α-quartz germanium(IV) oxide, (101̄1) surface, slab thickness = 10.5 Å; HSE06@PBE; conduction band minimum below the vacuum level 6.32 eV